Simulation summary

When rhombohedral ScBiFe2O6 (R3) is calculated with HSE06 (remark: not the ground state), the largest atomic spin magnetic moment is 3.977 μB. We ran PBE+U on monoclinic Ta3NbV4O20 (Pm) and found that its largest atomic spin magnetic moment is 0.000 μB. We ran PBE+U on rhombohedral Bi2FeAlO6 (R3) (+1% biaxial strain in the (0001) plane) (remark: not the ground state) and found that its largest atomic spin magnetic moment is 4.123 μB. When orthorhombic Hf2ZrVO8 (Cmmm) (-3.6% biaxial strain in the (001) plane) is calculated with PBEsol+U, the largest atomic spin magnetic moment is 0.976 μB. When monoclinic ZrVS4 (Pc) (spins ferromagnetic) is calculated with PBE, the largest atomic spin magnetic moment is 1.070 μB. We ran PBE+U on orthorhombic KVW2O9 (Cmmm) and found that its largest atomic spin magnetic moment is 0.000 μB. We ran HSE06 on tetragonal Bi2Mn2O3Se2 (I4/mmm) (+3% uniaxial strain along [100], other dimensions held) (remark: not the ground state) and found that its largest atomic spin magnetic moment is 4.055 μB. We ran r2SCAN+rVV10 on tetragonal In2NiF4 (I4/mmm) (remark: not the ground state) and found that its largest atomic spin magnetic moment is 1.716 μB. When Sr2CaCr6O12 (P-6) is calculated with PBE+U, the largest atomic spin magnetic moment is 2.990 μB. We ran PBEsol on cubic Ti3Ag (Pm-3m) (-2% biaxial strain in the (001) plane) (remark: doubtful: differences from other cells or methods may come from unequal k-meshes, smearings or other settings) and found that its largest atomic spin magnetic moment is 0.001 μB. We ran r2SCAN on monoclinic V2CrMnO6 (P21/m) and found that its largest atomic spin magnetic moment is 4.470 μB. When rhombohedral ScTiO3 (R-3c) is calculated with HSE06, the largest atomic spin magnetic moment is 0.642 μB.